1. SiC (F-43m, no. 216), coherent twin boundary on (111), ortho-twin, ε_⊥ = −3%, work term at constant σ_⊥ included: r²SCAN expansion normal to the fault plane 0.006 angstrom, change in electron potential energy across the fault in the direction of the cation face 0.175 eV